First-principles data

Task: estimate the harmonic transition-state theory on optB88-vdW//rev-vdW-DF2 result for the decomposition of surface-bound C2H6 to surface-bound C2H5 and hydrogen adatom on Ir(100) (remark: the same calculation in rev-vdW-DF2 missed its lab check on barriers).
Answer: log10(k_f/s⁻¹) at 200 °C 8.5, log10(k_f/s⁻¹) at 300 °C 9.0, log10(k_f/s⁻¹) at 400 °C 9.4, log10 of the reverse reaction rate per site in s⁻¹ at unit coverages and 300 °C 6.4 and log10 of the reactive uptake coefficient per gas-surface collision at T = 300 °C -2.1

Task: estimate the DFT (r2SCAN) result for a Σ9 (221)/[1-10] symmetric tilt grain boundary in face-centred cubic Ag (elongated normal to the grain boundary at 0 K with transverse dimensions constrained, 80-site bicrystal of least width 5.8 Å, boundaries separated by 14 Å, 450 eV plane-wave cutoff, strain based on the clean bicrystal's length, positive values tensile) (remark: not fully relaxed; a rearranged structure's, as it has already given way in part).
Answer: tensile stress at 18.75% strain 6.0 GPa, tensile stress at 19.5% strain 6.1 GPa, tensile stress at 21% strain 6.0 GPa and tensile stress at 24% strain 5.5 GPa

Q: What does DFT (PBEsol) give for zinc blende AlN co-doped with 2.08% Li and 4.17% Ti on the cation sites (relaxed lattice parameters and positions (zero stress), one Al45Ti2LiN48 SQS, no configurational averaging) (remark: not checked against measurements)?
A: The total energy relative to the wurtzite structure is 54.8 meV per formula unit.

Task: estimate the harmonic transition-state theory on rev-vdW-DF2 result for dissociation of adsorbed SiH3Cl into SiH3* and Cl* on the Ni/Si-terminated (111) surface of NiSi at a Cl precoverage of 6.9 nm⁻² (A = 1.16 nm²) (remark: this method missed its lab check on clean surfaces' barriers; the layer rearranges into a higher form than its reference, and a lower one may exist; the surface itself rearranges; DFT didn't follow the whole path).
Answer: log10 of the reverse reaction rate per site in s⁻¹ at unit coverages and 300 °C -1.9

Task: estimate the DFT-LDA result for tetragonal (P42/nmc) ZrO2 with Zn on 6.25% of the cation sites and W on 6.25% of the cation sites (stress-free, one quasi-random Zr28Zn2W2O64 cell) (remark: the same calculation in r2SCAN+rVV10 missed its lab check).
Answer: energy relative to the polar orthorhombic Pca2_1 phase 2.1 meV per formula unit

Q: What does hybrid DFT (HSE06) give for Cd substituting for Ga complexed with H at an interstitial site in 3C-GaP (charge -1, spin 1/2, about C3v symmetry, nucleus: P with 1 H at 1.51 Å, 3 Ga at 2.35 to 2.36 Å and 1 Cd at 2.68 Å, 1.51 Å from the atom with the most spin) (remark: this charge is never the stable one)?
A: The local spin population from Voronoi analysis is 0.123 electrons, the atomic s spin population ρ_s (PAW sphere) is -0.004 electrons, the integrated p spin density inside the atomic PAW sphere is 0.002 electrons and the integrated d spin density inside the atomic PAW sphere is 0.040 electrons.

Q: What does harmonic transition-state theory on rev-vdW-DF2 give for the reaction H2O2* → OOH* + H* on Mo(110) precovered with 10.7 O per nm² (1.12 nm² cell) (remark: this method missed its lab check on clean surfaces' barriers; an adsorbed state may be short-lived; the layer has a lower arrangement that the search missed; only an estimate, as no saddle converged)?
A: The log10(k_f/s⁻¹) at 200 °C is 4.8, the log10(k_f/s⁻¹) at 300 °C is 6.1 and the log10(k_f/s⁻¹) at 400 °C is 7.0.

Task: estimate the RPBE//rev-vdW-DF2 result for *SiHCH3 → *CH3 + *SiH on the Si-terminated (110) facet of Mo5Si3 (remark: not checked against measurements).
Answer: reaction energy with each species adsorbed separately 0.43 eV

Q: What does transition-state theory on HSE06//r2SCAN+rVV10 with r2SCAN+rVV10's prefactor give for a single Pt adatom on 4H-SiC(0001) with one H bonded to each top Si atom (remark: the same calculation in r2SCAN+rVV10 missed its lab check on barriers; it has partly or wholly broken a bond of the surface)?
A: The hopping rate per path in the easiest direction at 25 °C is 5.3e+07 s⁻¹, the hopping rate per path in the easiest direction at 100 °C is 4.5e+08 s⁻¹, the hopping rate per path in the easiest direction at 250 °C is 5e+09 s⁻¹ and the hopping rate per path in the easiest direction at 400 °C is 1.9e+10 s⁻¹.

Q: What does LAK on r2SCAN geometries give for a Zn atom (bonded to 4 O; 3.23 Å from the defect) at interstitial H (charge +1; as a hydroxyl; nearest metals In at 2.5 Å, In at 2.7 Å, In at 2.8 Å, Zn at 2.9 Å and Zn at 3.1 Å) in amorphous In-Ga-Zn oxide (In:Ga:Zn = 2:1:3) (remark: such values missed their lab check; a learned potential made the glass)?
A: The QCC C_Q for Zn-67 is 27.0 MHz.

Q: What does optB88-vdW//rev-vdW-DF2 give for AlH(CH3) on RuAl(100) with Al termination and an F precoverage of 13.0 per nm² (A = 1.07 nm²) (remark: the same calculation in rev-vdW-DF2 missed its lab check on clean surfaces; a bond is so stretched that an adsorbate may be little more than its pieces; the layer rearranges into a higher form than its reference, and a lower one may exist; it binds differently on the clean surface)?
A: The coverage-induced change in adsorption energy from the clean surface (positive if weaker) is -2.89 eV.

Q: What does RPBE + harmonic transition-state theory on rescaled rev-vdW-DF2 geometries and vibrations give for inward diffusion of Si at the Cu(100) surface (1.7 Si atoms/nm², from its most stable site on the surface to that 2.15 to 4.3 Å deep) (remark: not checked against measurements; a whole plane shifted sideways, so it may depend on the slab's size; the saddle leads to a state with a displaced host atom)?
A: The decimal logarithm of the rate constant k in reciprocal seconds at 200 °C is -10.4, the decimal logarithm of the rate constant k in reciprocal seconds at 300 °C is -6.4 and the decimal logarithm of the rate constant k in reciprocal seconds at 400 °C is -3.6.